1. TmAgS2 in No. 109: HSE06 hybrid DFT (remark: 4f levels left out) computed minimum direct energy gap 3.17 eV
2. Hf5Sn3H8 in P4/mmm: r2SCAN meta-GGA computed band-gap energy 0.00 eV
3. La2LuScO6 in No. 146: r2SCAN meta-GGA mass density 6.95 g/cc, decomposition energy ΔEd (compound minus competing phases) 32 meV atom⁻¹, atomisation energy per atom 7.10 eV atom⁻¹
4. MgIrP in No. 62: r2SCAN meta-GGA mass density 9.26 g/cc, decomposition energy ΔEd (compound minus competing phases) 22 meV atom⁻¹, atomisation energy per atom 4.77 eV atom⁻¹, DOS(EF) 0.25 per eV per atom
5. Sn primary knock-on atom in GaAs strained by +1.4%: VASP (LDA) threshold displacement energy (TDE) 11.4 eV, Frenkel-pair formation energy EFP 5.34 eV, activation energy Ea for return to the lattice site 0.466 eV, ΔV_rel of the defect pair 1.60 Å^3
6. SrCuC in C2/m, (20-3) surface: r2SCAN meta-GGA vacuum work function 3.03 eV
7. Hg2CdF6 in No. 139: HSE06 hybrid DFT computed minimum direct energy gap 3.43 eV
8. ThGeS in No. 129: r2SCAN meta-GGA mass density 8.24 g/cc, decomposition energy ΔEd (compound minus competing phases) 14 meV atom⁻¹, atomisation energy per atom 5.83 eV atom⁻¹, DOS(EF) 0.25 per eV per atom [measured: density = 8.32 g/cm³ (tetragonal, powder, directly measured density)]
9. MgPtSi in No. 62, (101) face: PET-MAD, on a structure that it relaxed and DFT didn't E_ads(COOH) from MLIP relaxation -2.07 eV, E_ads(HCOO) from MLIP relaxation -3.41 eV, adsorption energy difference E_ads(COOH) − E_ads(HCOO) from MLIP relaxations 1.34 eV
10. RaAl3 in No. 63, H in an interstitial position: r2SCAN meta-GGA single-atom hydrogen binding energy in the host 0.57 eV, relaxation volume of one H interstitial -1.3 Å^3, total magnetic moment of the cell with one extra H atom relative to the pristine cell 0.90 μ_B
11. wurtzite BAs in P63mc: r2SCAN meta-GGA ΔHf -0.09 eV atom⁻¹
12. (111) silicon face of cubic SiC strained by −2% and functionalized with one-third of a monolayer each of chlorine, fluorine and hydrogen: our DFT code (r²SCAN) surface electron affinity 5.43 eV